Calculated properties

1. C54-Si₂Ti, uniaxial [010] strain of +0.75%: DFT (PBEsol) d_max from Si to its first coordination shell 2.772 Å, mean strain normal to the load axis -0.049 %
2. Si₃Sn (space group Fmm2): r2SCAN meta-GGA d_max from Si to its first coordination shell 2.627 Å